DFT results

Crystal	Symmetry	System	Functional	Remark	Magnetic moment per atom [μB per atom]	experiment
MnGa4	Im-3m	+2% biaxial strain in the (110) plane	MVS	not the ground state	0.17	-
orthorhombic B4 Co1 Fe7	Amm2	pressurized to 3 GPa	DFT-PBEsol	-	1.00	-
full-Heusler MnCo2Al	-	under biaxial strain of +1.6% in the (110) plane	DFT-PBEsol	-	1.01	unstrained MnCo2Al (L2_1 Heusler, Fm-3m): saturation moment per atom = 1.01 μB
tetragonal Fe2 S6 Te1	P4_2/mnm	pressurized to 5 GPa	DFT (LDA)	-	0.33	-